Within r2SCAN, VSiAs (space group P4/nmm, #129) is found to have a net magnetic moment μ of 0.0 μ_B/atom. Within HSE06, BePb$_{3}$O$_{4}$ (space group P2$_{1}$, #4) is found to have a net magnetic moment μ of 0.0 μ_B/atom. HgTl$_{2}$Se$_{4}$ (space group Cmc2$_{1}$, #36) was studied in r2SCAN, where its net magnetic moment μ equals 0.0 μ_B/atom. Within r2SCAN+D4, S$_{3}$O$_{3}$F$_{8}$ (space group P1, #1) is found to have a net magnetic moment μ of 0.0 μ_B/atom. Within r2SCAN+rVV10, BaKAs (space group P6$_{3}$/mmc, #194) is found to have a net magnetic moment μ of 0.0 μ_B/atom. GaAuTi (space group P$\bar{6}$m2, #187) was studied in r2SCAN, where its net magnetic moment μ equals 0.0 μ_B/atom. CsPbAs (space group C2/m) was studied in r2SCAN+rVV10, where its net magnetic moment μ equals 0.0 μ_B/atom. Within PBE, MnRb$_{2}$I$_{6}$ (space group Fm$\bar{3}$m, #225) is found to have a net magnetic moment μ of 0.0 μ_B/atom. Within r2SCAN, Ti4Mn3Fe5 (space group P-3m1) is found to have a net magnetic moment μ of 0.7 μ_B/atom. Within PBE, PdNbSi (space group Pnma, #62) is found to have a net magnetic moment μ of 0.0 μ_B/atom. tetragonal MgCuO2 (space group P4/mmm, #123) was studied in r2SCAN+rVV10, where its net magnetic moment μ equals 0.0 μ_B/atom. H$_{3}$O$_{5}$KS (space group P2$_{1}$/c, #14) was studied in r2SCAN+rVV10, where its net magnetic moment μ equals 0.0 μ_B/atom. Within r2SCAN+rVV10, MgLuCsO$_{3}$ (space group Cmcm, #63) is found to have a net magnetic moment μ of 0.0 μ_B/atom. Within r2SCAN, SnCu$_{4}$KSe$_{4}$ (space group P4/mmm, #123) is found to have a net magnetic moment μ of 0.0 μ_B/atom. RhZrAs (space group Pnma, #62) was studied in r2SCAN, where its net magnetic moment μ equals 0.0 μ_B/atom. FeLiNa$_{2}$F$_{6}$ (space group Fm$\bar{3}$m, #225) was studied in r2SCAN+U, where its net magnetic moment μ equals 0.0 μ_B/atom. AlNiSc (space group Cmcm, #63) was studied in PBE, where its net magnetic moment μ equals 0.0 μ_B/atom. Within r2SCAN, Fe$_{4}$CsSb$_{12}$ (space group Im$\bar{3}$, #204) is found to have a net magnetic moment μ of 0.0 μ_B/atom. Fe$_{5}$O$_{3}$H$_{3}$F$_{7}$ (space group Cm, #8) was studied in r2SCAN+U (remark: the magnetic order is undecided), where its net magnetic moment μ equals 0.2 μ_B/atom. GaCoSr$_{2}$O$_{5}$ (space group Pnma, #62) was studied in r2SCAN+U, where its net magnetic moment μ equals 0.0 μ_B/atom. Within r2SCAN+rVV10, Cs$_{2}$PoBr$_{6}$ (space group Fm$\bar{3}$m, #225) is found to have a net magnetic moment μ of 0.0 μ_B/atom. Cs2CdCrCl6 (space group I4/mmm) was studied in r2SCAN+U+rVV10, where its net magnetic moment μ equals 0.4 μ_B/atom. Within r2SCANh, ordered Ga$_{1.5}$Al$_{0.5}$O$_{3}$ (space group Cm, #8) is found to have a net magnetic moment μ of 0.0 μ_B/atom. TaLaO$_{4}$ (space group P2/c, #13) was studied in r2SCAN, where its net magnetic moment μ equals 0.0 μ_B/atom. α-NaFeO2-type HfSrN$_{2}$ (space group R$\bar{3}$m, #166) was studied in PBE, where its net magnetic moment μ equals 0.0 μ_B/atom. SrNaP (space group P$\bar{6}$2m, #189) was studied in HSEsol, where its net magnetic moment μ equals 0.0 μ_B/atom. Ni$_{3}$Zr$_{3}$Sb$_{4}$ (space group I$\bar{4}$3d, #220) was studied in PBE, where its net magnetic moment μ equals 0.0 μ_B/atom. Ir$_{3}$Pa$_{3}$Sb$_{4}$ (space group I$\bar{4}$3d, #220) was studied in r2SCAN, where its net magnetic moment μ equals 0.0 μ_B/atom. Hg$_{3}$TlO$_{2}$F$_{3}$ (space group C2, #5) was studied in r2SCAN+rVV10, where its net magnetic moment μ equals 0.0 μ_B/atom. Al$_{2}$CuSrSi (space group P4/nmm, #129) was studied in PBE, where its net magnetic moment μ equals 0.0 μ_B/atom. MgPtSi (space group P21/c) was studied in r2SCAN, where its net magnetic moment μ equals 0.0 μ_B/atom. InTlSe$_{2}$ (space group I$\bar{4}$m2, #119) was studied in r2SCAN+rVV10, where its net magnetic moment μ equals 0.0 μ_B/atom.